HISS run on rhombohedral Ag2Zn3 (space group R-3m) finished: volume = 16 Å³ per atom
HSE06 run on monoclinic TiWGe2Si2 (space group C2) finished: formation energy = -0.3 eV per atom
PBEsol run on rhombohedral MgZn4Se3Te2 (space group R3m) finished: lowest optical phonon at the zone centre (negative if imaginary) = 27.19 cm⁻¹
LAK run on Nb6TiPt (space group Pm-3) finished: volume = 18 Å³ per atom
PET-OMAD-S (machine-learned potential) run on tetragonal SrY3Zn2 (space group P4/mmm) finished: lowest optical phonon at the zone centre (negative if imaginary) = 54.09 cm⁻¹
r²SCAN run on hexagonal CrSnO2 (space group P63/mmc), (11-20) in-plane biaxial strain of +0.75% finished: density of states within about 0.2 eV of the Fermi level = 0.101 states/eV per atom, spin polarisation near the Fermi level = 4.93 %, largest spin moment on one atom = 2.633 μB, energy relative to the unstrained cell = 1.207 meV/atom, mean in-plane stress, positive in tension = 2.041 GPa
HSEsol run on MgRh5 (space group P-62m) finished: calculated band gap = 0.0 eV
HSE06 run on tetragonal PdAuIn2 (space group P4/mmm), pressure: 10 GPa finished: volume = 17 Å³ per atom